When BaCO3 (R3m) is calculated with DFT-PBEsol, the me* is 0.91 mₑ.
When MoB (Cmcm) (lattice parameters set to NbB values) is calculated with PET-OMAD-S (machine-learned potential) (remark: without LO-TO splitting), the highest phonon wavenumber at q = 0 (without LO–TO splitting) is 577 cm⁻¹.
We ran PBE+SOC on zinc-blende CdS (F-43m) and found that its computed Eg is 1.1 eV. Experimentally, it has a band gap of 2.42 eV (sphalerite, 298 K).
We ran DFT-PBEsol on TaWSi (P3m1) and found that its N(E) within ~0.2 eV of EF is 0.572 states/eV per atom, its mean carrier speed at the Fermi energy is 5.127 10⁵ m/s, its isotropically averaged Drude plasma energy is 5.109 eV, its intraband plasma energy for polarisation parallel to the basal plane is 4.918 eV, its ωp ∥ c is 5.471 eV and its direction-averaged resistivity scaling figure of merit (ρ0λ) is 10.78 10⁻¹⁶ Ω m².
When cubic perovskite RbZnF3 is calculated with DFT-r2SCAN (remark: doubtful), the orientationally averaged effective hole mass (harmonic average) is 1.141 mₑ.
We ran DFT (LDA) on LiCdP (F-43m) (lattice parameters set to LiZnP values) and found that its computed Eg is 1.0 eV. Experimentally, unstrained LiCdP (half-Heusler, F-43m) has a band gap of 1.3 eV.
We ran DFT-PBEsol on C11b Ti2Pd ((001) plane strained biaxially by -1.5%) (remark: without LO-TO splitting) and found that its highest phonon wavenumber at q = 0 (without LO–TO splitting) is 316 cm⁻¹.
We ran DFT-PBEsol on rock-salt CaO (Fm-3m) and found that its aggregate compressional wave velocity VP is 8.067 km s⁻¹, its S-wave velocity of the polycrystalline material is 4.839 km s⁻¹ and its Debye temperature (elastic) is 667.5 K. Experiment gives it a longitudinal speed of sound of 8.211 km/s (rock salt, single crystal, 298 K, Hill average from single-crystal constants, ultrasonic pulse), a transverse speed of sound of 4.88 km/s (rock salt, polycrystal) and a Debye temperature of 673 K (rock salt, 298 K, from elastic constants, Hill average, pulse ultrasonics).
When LaAl2As2 (P-3m1) is calculated with rSCAN, the computed Eg is 0.0 eV.
When InScN2 (P3m1) is calculated with DFT-PBE (remark: doubtful), the orientationally averaged effective hole mass (harmonic average) is 0.582 mₑ.
When TiMoC (I41md) is calculated with DFT-PBEsol, the cell volume per atom is 13 A^3/atom.
When rock-salt ZrC (Fm-3m) ((001) plane strained biaxially by +3%) is calculated with DFT-r2SCAN, the ρ × λ parallel to the c axis is 34.25 10⁻¹⁶ Ω m², the energy difference ΔE with respect to the unstrained lattice is 35.09 meV atom⁻¹ and the half-trace of the in-plane stress tensor (compression negative) is 13.38 GPa.